DFT results

When orthorhombic InVO4 (indium vanadium oxide) in No. 65 (pressure: 15 GPa) is calculated with PBEsol, the unit-cell parameter a is 6.477 Å, the b-axis length is 6.604 Å, the c lattice constant is 2.947 Å, the ρ is 6.054 g/cm³, the mean nearest-neighbour distance is 1.871 Å and the avg. NN distance at the In site (6 neighbors) is 2.081 Å. Experiment gives InVO4 (phase not stated) at ambient pressure a density of 4.61 g/cm³ (crystalline phase).